Simulation summary

1. cubic CrF6KRb2 (space group Fm-3m, cubic): r²SCAN+U effective mass of electrons 5.20 mₑ
2. orthorhombic MoO6Sr2V (space group Cmme, orthorhombic): r²SCAN+U effective mass of electrons 0.62 mₑ
3. K2B2Se7 (space group C2/c): r²SCAN+rVV10 effective mass of electrons 0.71 mₑ
4. rhombohedral BrFILa (space group R3m, rhombohedral): r²SCAN+rVV10 effective mass of electrons 7.40 mₑ